Computed values

At the DFT-HSE06 level, Br-site S (site 1 of 2) in CsYIn2Br6 in R3, #146 (1 in 18) (remark: doubtful: it includes the strain energy of another functional's geometry) shows a substitution energy of 1.68 eV.
At the DFT-PBEsol level, Sn-site In (site 1 of 4) in Au3CuSn4 in P-3m1, #164 (1 in 24) shows a substitution energy of -0.02 eV.
According to PET-OMat-S (machine-learned potential), Hf-site Ti in ScHfPt4In2 in P-6m2, #187 (1 in 4) has a substitution energy of 0.92 eV.
According to DFT-HSE06, Te-site S in Sc5SbTe4 in I4/m, #87 (1 in 12) has a substitution energy of -1.82 eV.
At the DFT-PBEsol level, O-site N (site 4 of 7) in Na2ZrGe2O7 in P-1, #2 (1 in 14) shows a substitution energy of 5.06 eV.
According to DFT-PBEsol, Zn-site Ni in LaZnC in C2/m, #12 (1 in 8) has a substitution energy of 0.26 eV.
At the DFT-HSE06 level, Nb-site Cd in Nb2C (niobium subcarbide) in P-3m1, #164 (1 in 18) shows a substitution energy of 3.22 eV.
At the DFT (LDA) level, Hf-site Li in Co2HfSi2 in I4/mmm, #139 (1 in 5) (remark: doubtful: it includes the strain energy of another functional's geometry) shows a substitution energy of 2.14 eV.